{"formula": "rhombohedral Al3In2As5", "sg": "R3m", "case": "(11-20) face, 6.2 Å film", "xc": "DFT (PBEsol)", "avg. NN distance rNN [Å]": 2.483, "slab thickness d between the centres of the outermost atoms [Å]": 4.849, "min. internuclear distance [Å]": 2.428}